NV⁻ center in 3C-SiC under (+2, +2, −2)% strain by ΔSCF r2SCAN → zero-phonon line 0.7711 eV